Simulation summary

Within r2SCAN+D3(BJ), ScSbSe2Te (Cm) is found to have a formation enthalpy of -0.99 eV per atom.